Formula, Space group, Case, Theory, Remark, Result
wurtzite AlN, P63mc, "B on Al's site next to Ga on Al's site, charge 0, Cs symmetry, atom: the defect's B, with 4 N as neighbours", r2SCAN, -, "highest local vibrational mode (LVM) frequency with only this atom allowed to move 644 cm-1; ν̃_E (intermediate-stiffness axis, all other atoms fixed) 613 cm-1; ν̃_E (softest axis, all other atoms fixed) 600 cm-1"
GaAs, -, "H_i–Se_As complex, charge 0, C3v symmetry, atom: the defect's H, with 1 Ga as neighbours", r2SCAN, -, "highest local vibrational mode (LVM) frequency with only this atom allowed to move 1710 cm-1; ν̃_E (intermediate-stiffness axis, all other atoms fixed) 750 cm-1; ν̃_E (softest axis, all other atoms fixed) 748 cm-1"
wurtzite GaN, P63mc, "Li on Ga's site next to Mn on Ga's site, charge 0, Cs symmetry, atom: the defect's Li, with 4 N as neighbours", r2SCAN, -, "highest local vibrational mode (LVM) frequency with only this atom allowed to move 504 cm-1; ν̃_E (intermediate-stiffness axis, all other atoms fixed) 482 cm-1; ν̃_E (softest axis, all other atoms fixed) 381 cm-1"
Ge, -, "Si_Ge–B_Ge complex, at the measured lattice, charge -1, C3v symmetry, atom: the defect's Si, with 1 B and 3 Ge as neighbours", r2SCAN, -, "highest local vibrational mode (LVM) frequency with only this atom allowed to move 354 cm-1; ν̃_E (intermediate-stiffness axis, all other atoms fixed) 332 cm-1; ν̃_E (softest axis, all other atoms fixed) 332 cm-1"
InP, -, "point defect O_i, charge 0, C1 but nearly Cs symmetry, atom: the defect's O, with 1 P and 1 In as neighbours", r2SCAN, "the defect has a further local mode, which wasn't calculated", "highest local vibrational mode (LVM) frequency with only this atom allowed to move 836 cm-1; ν̃_E (intermediate-stiffness axis, all other atoms fixed) 276 cm-1; ν̃_E (softest axis, all other atoms fixed) 117 cm-1"
β-Ga2O3, -, "S_O–Be_Ga complex, charge +1, at a 4-fold site of Ga and a 3-fold site of O, C1 symmetry, atom: the defect's S, with 1 O, 1 Be and 2 Ga as neighbours", r2SCAN, -, "highest local vibrational mode (LVM) frequency with only this atom allowed to move 437 cm-1; ν̃_E (intermediate-stiffness axis, all other atoms fixed) 376 cm-1; ν̃_E (softest axis, all other atoms fixed) 299 cm-1"
hexagonal La2O3, "P-3m1, no. 164", "Y_La–Si_La complex, charge +1, C1 but nearly Cs symmetry, atom: the defect's Si, with 4 O as neighbours", r2SCAN, -, "highest local vibrational mode (LVM) frequency with only this atom allowed to move 656 cm-1; ν̃_E (intermediate-stiffness axis, all other atoms fixed) 629 cm-1; ν̃_E (softest axis, all other atoms fixed) 579 cm-1"
diamond cubic Si, Fd-3m, "Al on Si's site next to interstitial Cr, charge +1, Cs but nearly C3v symmetry, atom: the defect's Al, with 4 Si and 1 Cr as neighbours", HSE06 at r2SCAN's lattice, -, highest single-atom vibrational wavenumber in a 64-site cell with one k-point and all other atoms frozen 449 cm-1
monoclinic ZrO2, "P2_1/c, no. 14", "Sr_Zr–C_O complex, charge +2, at a 3-fold site of O, C1 symmetry, atom: the defect's C, with 2 O and 2 Zr as neighbours", r2SCAN, the structure may be metastable in r2SCAN, "highest local vibrational mode (LVM) frequency with only this atom allowed to move 1096 cm-1; ν̃_E (intermediate-stiffness axis, all other atoms fixed) 1000 cm-1; ν̃_E (softest axis, all other atoms fixed) 540 cm-1"
GaP, -, "point defect P_Ga, charge 0, C3v symmetry, atom: the defect's P, with 3 P as neighbours", r2SCAN, -, "highest local vibrational mode (LVM) frequency with only this atom allowed to move 353 cm-1; ν̃_E (intermediate-stiffness axis, all other atoms fixed) 353 cm-1; ν̃_E (softest axis, all other atoms fixed) 212 cm-1"
HfZrO4, "Pc, no. 7", "Si_Hf–Si_Hf complex, polar orthorhombic phase, Hf and Zr in alternate (001) planes, charge 0, C1 symmetry, atom: the defect's Si with the shorter distance to its nearest O, with 5 O as neighbours", r2SCAN, -, "highest local vibrational mode (LVM) frequency with only this atom allowed to move 565 cm-1; ν̃_E (intermediate-stiffness axis, all other atoms fixed) 520 cm-1; ν̃_E (softest axis, all other atoms fixed) 385 cm-1"
4H-SiC, P63mc, "Cl on C's site next to Ga on Si's site, 4H polytype, charge -1, C1 but nearly Cs symmetry, atom: the defect's Cl, with 3 Si and 1 Ga as neighbours", r2SCAN, -, "highest local vibrational mode (LVM) frequency with only this atom allowed to move 325 cm-1; ν̃_E (intermediate-stiffness axis, all other atoms fixed) 291 cm-1; ν̃_E (softest axis, all other atoms fixed) 239 cm-1"
alpha-quartz SiO2, -, "point defect Na_i, charge +1, C1 but nearly C2 symmetry, atom: the defect's Na, with 6 O as neighbours", PBEsol at r2SCAN's lattice, -, highest local vibrational mode (LVM) frequency with only this atom allowed to move 385 cm-1
corundum (Al2O3), -, "Cu_i–N_O complex, charge 0, C1 symmetry, atom: the defect's N, with 4 Al and 1 Cu as neighbours", r2SCAN, -, "highest local vibrational mode (LVM) frequency with only this atom allowed to move 808 cm-1; ν̃_E (intermediate-stiffness axis, all other atoms fixed) 719 cm-1; ν̃_E (softest axis, all other atoms fixed) 590 cm-1"
monoclinic HfO2, "P2_1/c, no. 14", "H_i–Nb_Hf complex, charge -1, C1 symmetry, atom: the defect's H, with 1 Nb, 3 O and 1 Hf as neighbours", r2SCAN, -, "highest local vibrational mode (LVM) frequency with only this atom allowed to move 1757 cm-1; ν̃_E (intermediate-stiffness axis, all other atoms fixed) 1220 cm-1; ν̃_E (softest axis, all other atoms fixed) 919 cm-1"
MgO, Fm-3m, "B on Mg's site next to a vacancy of Mg, charge -1, Cs symmetry, atom: the defect's B, with 3 O and 2 Mg as neighbours", r2SCAN, -, "highest local vibrational mode (LVM) frequency with only this atom allowed to move 1108 cm-1; ν̃_E (intermediate-stiffness axis, all other atoms fixed) 890 cm-1; ν̃_E (softest axis, all other atoms fixed) 622 cm-1"
cubic Sc2O3, Ia-3, "N on O's site next to N on O's site, charge +3, C1 symmetry, atom: one of the defect's two N, with 1 N and 3 Sc as neighbours", r2SCAN, -, "highest local vibrational mode (LVM) frequency with only this atom allowed to move 1345 cm-1; ν̃_E (intermediate-stiffness axis, all other atoms fixed) 386 cm-1; ν̃_E (softest axis, all other atoms fixed) 137 cm-1"
Si2N2O, Cmc21, "F on O's site next to P on Si's site, charge -2, C1 symmetry, atom: the defect's F, with 1 Si as neighbours", PBEsol at r2SCAN's lattice, -, highest local vibrational mode (LVM) frequency with only this atom allowed to move 711 cm-1
rutile SnO2, -, "H_i–Ga_Sn complex, charge 0, Cs symmetry, atom: the defect's H, with 1 O as neighbours", r2SCAN, -, "highest local vibrational mode (LVM) frequency with only this atom allowed to move 3348 cm-1; ν̃_E (intermediate-stiffness axis, all other atoms fixed) 1051 cm-1; ν̃_E (softest axis, all other atoms fixed) 840 cm-1"
BN, "F-43m, no. 216", "V_B–C_B complex, charge +1, Cs symmetry, atom: the defect's C, with 4 N as neighbours", RPBE at r2SCAN's lattice, -, highest local vibrational mode (LVM) frequency with only this atom allowed to move 949 cm-1
bixbyite In2O3, Ia-3, "Be on In's site, charge -1, C1 symmetry, atom: the defect's Be, with 3 O as neighbours", r2SCAN, -, "highest local vibrational mode (LVM) frequency with only this atom allowed to move 686 cm-1; ν̃_E (intermediate-stiffness axis, all other atoms fixed) 633 cm-1; ν̃_E (softest axis, all other atoms fixed) 470 cm-1"
cubic diamond (C), -, "O_C–N_C complex, charge 0, Cs symmetry, atom: the defect's N, with 3 C as neighbours", r2SCAN, -, "highest local vibrational mode (LVM) frequency with only this atom allowed to move 993 cm-1; ν̃_E (intermediate-stiffness axis, all other atoms fixed) 988 cm-1; ν̃_E (softest axis, all other atoms fixed) 764 cm-1"
ZnO, -, "S_O–Cu_Zn complex, charge +2, C1 symmetry, atom: the defect's S, with 1 O, 1 Cu and 2 Zn as neighbours", r2SCAN, -, "highest local vibrational mode (LVM) frequency with only this atom allowed to move 425 cm-1; ν̃_E (intermediate-stiffness axis, all other atoms fixed) 363 cm-1; ν̃_E (softest axis, all other atoms fixed) 299 cm-1"